At the TASK level, (V_O + F) near the interface of cation-terminated In0.5Ga0.5As(001) with overlying Al2O3 (0.1 Å below interface 1 on the In0.5Ga0.5As side, top Al2O3/cation-terminated In0.5Ga0.5As(001) interface) (remark: one site in one model; a metastable level in HSE06; includes a wider rearrangement of the stack; the same calculation in HSE06 missed its lab check) shows a defect transition level (0/-1) above EV of In0.5Ga0.5As of 0.60 eV. According to r2SCAN meta-GGA, near-interface P vacancy in a pseudomorphic In0.5Ga0.5As/InP(001) heterostructure (InP side of interface 1, depth 5.2 Å, 4 In first neighbours) (remark: one site in one model; one charge is only metastable; the same calculation in HSE06 missed its lab check) has a defect transition level (+3/+2) above EV of In0.5Ga0.5As of -0.31 eV, a defect transition level (+3/+1) above EV of In0.5Ga0.5As of -0.49 eV, a defect transition level (+2/+1) above EV of In0.5Ga0.5As of -0.66 eV, a defect transition level (+1/0) above EV of In0.5Ga0.5As of 0.41 eV, a defect transition level (+1/-1) above EV of In0.5Ga0.5As of 0.34 eV and a defect transition level (0/-1) above EV of In0.5Ga0.5As of 0.26 eV.